Computed values

1. Sr2MgZn, (110)-oriented film, approximately 8 Å thick, with Ga on the outermost Mg sites: DFT-r2SCAN work function 2.86 eV